Simulation summary

DFT-r2SCAN predicts that FeInNZn2 (P4/mmm) (remark: not the ground state; doubtful: the cell isn't fully relaxed) has a lowest Γ-point phonon frequency excluding acoustic modes (imaginary reported as negative) of -56.83 cm-1.
DFT-PBEsol predicts that Cr2N5TiW2 (P3m1) ((0001) biaxial strain, ε = +2%) (remark: doubtful) has a max. atomic spin moment ms of 1.121 Bohr magnetons.